Calculated properties

Formula  Case  Functional  Remark  Dissociation energy at 0 K [eV]
gas-phase dissociation TeHMe → TeMe + H  -  CCSD(T)//ωB97X-D3(BJ)  not checked against measurements  2.68
the gas-phase dissociation Rh(C2H4)2 → Rh(C2H4) + C2H4  -  ωB97M-V//ωB97X-D3(BJ)  not checked against measurements  1.37
gas-phase dissociation TiCl2(OEt) → TiCl(OEt) + Cl  -  B2GP-PLYP-D3(BJ)//ωB97X-D3(BJ)  not checked against measurements  4.73
gas-phase dissociation B(OEt)2 → B(OEt) + OEt  -  CCSD(T)//ωB97X-D3(BJ)  not checked against measurements; a structure keeps a stray imaginary mode  3.55
gas-phase dissociation BMe3(OH2) → BMe2(OH2) + CH3  -  B2GP-PLYP-D3(BJ)//ωB97X-D3(BJ)  not checked against measurements  4.19
dissociation of gaseous ReF into Re and F atoms  -  B2GP-PLYP-D3(BJ)//ωB97X-D3(BJ)  not checked against measurements; includes a large, rough spin-orbit shift; a ground state's spin is unsure  4.42
the gas-phase dissociation MnBr(CO)2 → Mn(CO)2 + Br  -  ωB97M-V//ωB97X-D3(BJ)  not checked against measurements  3.88
MnCl(CO) → MnCl + CO (gas phase)  -  B2GP-PLYP-D3(BJ)//ωB97X-D3(BJ)  not checked against measurements; spin-contaminated  0.30
the gas-phase dissociation WF2 → WF + F  -  ωB97M-V//ωB97X-D3(BJ)  not checked against measurements; a ground state's spin is unsure  6.61
gas-phase dissociation SbMe2(NCO) → SbMe(NCO) + CH3  -  CCSD(T)//ωB97X-D3(BJ)  not checked against measurements  2.53
the gas-phase dissociation CHF2O → COF2 + H  parent molecule: difluoromethoxy radical  r2SCAN-D4//ωB97X-D3(BJ)  not checked against measurements  0.29
SnH(NH2)3 → SnH(NH2)2 + NH2 (gas phase)  -  CCSD(T)//ωB97X-D3(BJ)  not checked against measurements  3.22